Simulation summary

Calculations on C15 ScNi2 (uniaxial [001] strain of -2%) with r²SCAN-L yield an average DOS within approximately ±0.2 eV of the Fermi level of 0.715 states/eV per atom.